Ca2Pd3Si (#166)
functional: PET-OMat-S (machine-learned potential)
lowest optical phonon at the zone centre (negative if imaginary): 81.89 cm⁻¹

MgNiO2 (#47), -3% uniaxial strain along [001]
functional: DD-RSH-CAM
net moment: 0.00 μB/atom

KNaO (#129)
functional: DFT (PBEsol)
remark: without LO-TO splitting
top optical phonon: 329 cm-1

Y2PTe (C2/m)
functional: optB88-vdW
density of states within about 0.4 eV of the Fermi level: 0.368 states/eV per atom

Ca2O6SbY (#146)
functional: DFT (PBEsol)
elastic constant C13: 93.40 GPa
elastic constant C33: 170.9 GPa
elastic constant C44: 77.94 GPa
Poisson's ratio (Hill average): 0.286
longitudinal speed of sound in a polycrystal: 6.932 km/s
transverse speed of sound in a polycrystal: 3.792 km/s

AgCu2S4Si (#121)
functional: DFT (PBEsol)
energy of formation: -0.42 eV/atom

O (oxygen) (#63), at 3 GPa
functional: SCAN+rVV10
computed smallest direct gap: 1.065 eV

Mg6NPSb2 (#225)
functional: HSE06 hybrid DFT
energy of formation: -0.61 eV/atom

HgKNaTe (#216)
functional: PET-OMat-S (machine-learned potential)
volume: 32.8 Å³/atom

BInN2 (#115)
functional: HSE06@PBE
computed smallest direct gap: 1.959 eV

F6SrW (#149)
functional: r2SCAN+SOC
computed band gap: 0.00 eV

Sb4SSeTe4 (Pm)
functional: LAK
mean electron mass: 0.13 m_e